Computed values

Task: estimate the r2SCAN+rVV10 result for SnGe6Si (I-4, no. 82).
Answer: B_0 72 GPa

Q: What does r2SCAN+rVV10 give for CsLa2Ti6Bi10 (Fmmm, no. 69)?
A: The B_0 is 39 GPa.

Q: What does r2SCAN give for GdLuAl2O6 (Pmn21)?
A: The B_0 is 212 GPa.

Task: estimate the r2SCAN+rVV10 result for SbO(AsO4) (P21/c).
Answer: B_0 77 GPa

Task: estimate the r2SCAN result for LaRuSnH (Pnma, no. 62).
Answer: B_0 92 GPa

Q: What does r2SCAN give for Cu16O7N (I-43m, no. 217)?
A: The B_0 is 129 GPa.

Task: estimate the PBEsol result for Ce2MnN3 (Immm, no. 71).
Answer: B_0 192 GPa

Task: estimate the r2SCAN result for RbV16S4 (Cmmm, no. 65).
Answer: B_0 83 GPa

Q: What does r2SCAN+rVV10 give for RaSn12Te13 (P1, no. 1)?
A: The B_0 is 33 GPa.

Task: estimate the r2SCAN result for CrCoB8 (P21212).
Answer: B_0 260 GPa

Task: estimate the r2SCAN result for La4CuAu2As8 (C2, no. 5).
Answer: B_0 69 GPa

Task: estimate the r2SCAN result for Cr2GeO5 (C2/c, no. 15).
Answer: B_0 209 GPa